First-principles data

Task: estimate the r²SCAN+rVV10 result for a shorted capacitor of polar (Pca21) Hf0.5Zr0.5O2 (001) between N-ended TiN(111) electrodes (8 cation planes thick, ordered alloy, rock-salt TiN strained to fit the film, abrupt single-domain model, polarization counted from cubic fluorite, with 1 O added for each outermost cation at its top interface, polarized away from the top interface) (remark: not checked against measurements; an electrode reconstructed).
Answer: Pz(mid-film structure) − Pz(cubic fluorite) at zero field 59.3 μC cm⁻² and through-thickness strain in the middle of the film relative to bulk strained to the same in-plane lattice -0.4 %

Q: What does r²SCAN+rVV10 give for a Pca2_1 Hf0.5Zr0.5O2(111) ferroelectric capacitor with Pt(111) electrodes under short-circuit boundary conditions (6 cation planes thick, ordered alloy, fcc Pt strained to fit the film, abrupt single-domain model, polarization counted from cubic fluorite, with 1/2 N added for each outermost cation at its top interface, polarized away from the top interface) (remark: not checked against measurements; an electrode reconstructed)?
A: The Pz(mid-film structure) − Pz(cubic fluorite) at zero field is 26.2 μC cm⁻², the mid-film electric displacement is 24.9 μC cm⁻² and the through-thickness strain in the middle of the film relative to bulk strained to the same in-plane lattice is 0.1 %.